According to DFT-r2SCAN, a neutral vanadium-on-scandium antisite in tetragonal ScV₂Ga₄ (space group No. 139) (28-atom cell, from the pure elements) has an energy of formation of 1.7 eV. At the DFT-r2SCAN level, Vac(Zn)⁰ in tetragonal Co₄ZnGa₃ (space group No. 123) (32-atom cell, from the pure elements) shows an energy of formation of 2.5 eV. At the DFT-PBEsol level, a neutral Ag-on-Mg antisite in MgZrAuAg (space group F-43m) (32-atom cell, from the pure elements) shows an energy of formation of 0.7 eV. According to DFT-r2SCAN, Heᵢ⁰ in orthorhombic Cs₂ZnS₂ (space group No. 72) (30-atom cell, from the pure elements) has an energy of formation of 0.2 eV. At the DFT-PBEsol level, Vac(Cd)⁰ in orthorhombic Pb₂CdS₃ (space group No. 71) (30-atom cell, from the pure elements) shows an energy of formation of 2.0 eV. At the DFT-r2SCAN level, Vac(F)⁰ (6-fold site) in tetragonal rubidium copper trifluoride (space group No. 127) (30-atom cell, from the pure elements) shows an energy of formation of 3.2 eV. At the DFT-PBEsol level, Vac(Ni)⁰ in orthorhombic Hf₃Ni₄Si₄ (space group No. 71) (33-atom cell, from the pure elements) shows an energy of formation of 2.2 eV. According to revTPSS, a neutral Mg-on-Al antisite in CaMg8Al4 (space group C2/m) (26-atom cell, from the pure elements) (remark: doubtful: it includes the strain energy of another functional's geometry) has an energy of formation of 0.2 eV.